DFT results

## WMo3Se2S6 (P-6m2), S vacancy, site 2g at 0 0 0.31
r2SCAN+rVV10 with HSE06 band edges results
N_unpaired (q = 0): 0.00
N_unpaired (q = -1): 1
N_unpaired (q = -2): 0.00

## Ba2MgMoO6 (Fm-3m), O vacancy, in the growth that favours it most
r2SCAN with HSE06 band edges results
remark: further charges may be stable
defect formation energy at mid-gap: -1.45 eV